According to LDA, CaSn<sub>2</sub>Te<sub>3</sub> (Immm, no. 71) has a G<sub>H</sub> of 27.91 GPa, a VRH Young's modulus of 70.46 GPa, a Poisson's ratio (Voigt–Reuss–Hill average) of 0.262, a v<sub>L</sub> (polycrystal) of 3.833 km s⁻¹ and a transverse sound velocity v<sub>t</sub> of the polycrystalline aggregate of 2.177 km s⁻¹.

According to GGA-PBEsol, β-Li<sub>3</sub>TaO<sub>4</sub> (under uniaxial strain of -3% in the [100] direction, other dimensions fixed) (remark: doubtful) has a hole effective mass (harmonic mean over directions) of 1.770 m_0.

According to PET-OMat-S (machine-learned potential), PuIn3 (P4/mmm) (+1.6% biaxial strain in the (001) plane) (remark: not the ground state) has an average volume per atom of 25.8 A^3/atom.

At the SevenNet-l3i5 (machine-learned potential) level, MgTiNi<sub>4</sub> (F-43m, no. 216) shows a minimum optical phonon frequency ω<sub>min</sub> at the Γ point (imaginary modes negative) of 92.91 cm⁻¹.

At the MACE-MPA-0 (machine-learned potential) level, Ti<sub>2</sub>AuAl (I4/mmm, no. 139) (remark: without LO-TO splitting) shows an ω<sub>max</sub>(Γ) of 270 cm⁻¹.

At the r²SCAN level, Cr3Co (Pm-3n) (+1.6% uniaxial strain along [001]) (remark: doubtful) shows an orbital magnetic moment of the most magnetic element of 0.063 Bohr magnetons, an E(ε) − E(0) of 3.946 meV/atom and a σ (uniaxial, tension positive) of 6.918 GPa.

According to LDA, Al2ZnSnN4 (Pm) has a conduction-band effective mass of 0.19 m_0.

According to PET-MAD-S 1.6 (machine-learned potential), ZrSc<sub>5</sub>AlAs<sub>2</sub> (Amm2, no. 38) has a formation enthalpy of -0.80 eV/atom.

At the HSE06 level, CF-type CaAl<sub>2</sub>O<sub>4</sub> shows a calculated E<sub>g</sub> of 6.76 eV.

According to DD-r2SCANH, SnMgSe<sub>2</sub> (Pmc2<sub>1</sub>, no. 26) (with the lattice vectors of PbMgSe<sub>2</sub>) has a calculated E<sub>g</sub> of 2.48 eV.

At the PET-MAD-S 1.6 (machine-learned potential) level, NiAgPd<sub>2</sub>In<sub>2</sub> (P3m1, no. 156) ((11-20) plane strained biaxially by +2%) shows an E(ε) − E(0) of 6.935 meV/atom and a mean in-plane stress (negative in compression) of 3.239 GPa.

At the PET-OMAD-S (machine-learned potential) level, WHf<sub>2</sub>Si<sub>2</sub>C<sub>5</sub> (R3m, no. 160) shows a minimum optical phonon frequency ω<sub>min</sub> at the Γ point (imaginary modes negative) of 35.68 cm⁻¹.

According to PET-OMat-S (machine-learned potential), Cu<sub>4</sub>CdHgCl<sub>8</sub> (Amm2, no. 38) has an incompressibility of 16 GPa.

According to r²SCAN, ScAgOSe (P4/nmm, no. 129) has a formation enthalpy of -1.97 eV/atom.

At the r2SCAN+rVV10 level, ZrMo<sub>3</sub>Se<sub>6</sub>Te<sub>2</sub> (P3m1, no. 156) shows a calculated E<sub>g</sub> of 0.00 eV.

At the GGA-PBEsol level, NpBr<sub>4</sub> (I4<sub>1</sub>/amd, no. 141) ((100) plane strained biaxially by +1.5%) (remark: doubtful) shows a density of electronic states g(E) within roughly 0.2 eV on either side of the Fermi level of 1.505 states/eV per atom and a spin polarisation near the Fermi level of 100 %.